{"formula": "tetragonal Ba3Ca2Bi2O2", "sg": "No. 115", "case": "lattice fixed to that of Sr3Ca2Bi2O2", "xc": "HSE12s", "theoretical minimum direct band gap [eV]": 0.755}
{"formula": "tetragonal K2BeO2", "sg": "No. 139", "xc": "r2SCAN", "remark": "doubtful", "hole effective mass (harmonic mean over directions) [m_e]": 2.609}
{"formula": "MgSc2Sn", "sg": "P4/mmm", "xc": "LDA", "formation energy from the elements [eV atom⁻¹]": -0.49}
{"formula": "AgIn2NiBiSb", "sg": "C2", "case": "at 4 GPa", "xc": "PBEsol", "volume [Å³ per atom]": 20.4}
{"formula": "BaIrRhP2", "sg": "I-4m2", "xc": "PET-OMat-S (machine-learned potential)", "bulk modulus K [GPa]": 87}
{"formula": "orthorhombic MgCd2Se3", "sg": "No. 36", "xc": "PBEsol", "remark": "without LO-TO splitting", "top zone-centre optical mode [cm^-1]": 276}
{"formula": "tetragonal MgCu2GeTe4", "sg": "No. 121", "xc": "r2SCAN", "remark": "doubtful", "average electron effective mass [m_e]": 0.29}
{"formula": "orthorhombic TaRuN2", "sg": "No. 51", "xc": "PBEsol", "density [g/cm3]": 12.86, "average nearest-neighbor distance [angstrom]": 2.171, "unit cell dimension a [angstrom]": 5.745, "lattice parameter b [angstrom]": 2.867, "c-axis lattice parameter [angstrom]": 4.862, "mean bond length between the Ru site and its 6 nearest neighbours [angstrom]": 2.190}
{"formula": "rhombohedral NaAlHf2O6", "sg": "No. 146", "xc": "HISS+SOC", "average electron effective mass [m_e]": 1.46}
{"formula": "cubic WV2", "sg": "No. 227", "xc": "r2SCAN", "theoretical band-gap energy [eV]": 0.00}
{"formula": "Cd2HgZnS4", "sg": "Pmm2", "xc": "WC", "remark": "doubtful", "hole effective mass (harmonic mean over directions) [m_e]": 0.254}
{"formula": "LiNbO3-type magnesium titanate", "sg": "No. 161", "xc": "HSE06", "theoretical minimum direct band gap [eV]": 5.249, "measured": "MgTiO3 (R-3): band gap = 3.7 eV (298 K)"}